First-principles data

Q: What does hybrid DFT (HSE06) give for Pu2Zn3Pd in R-3m, #166 (remark: not the ground state; doubtful: it includes the strain energy of another functional's geometry)?
A: The energy of mixing from PuZn2 and PuPd2 in the Fd-3m structure is -138.7 meV/atom.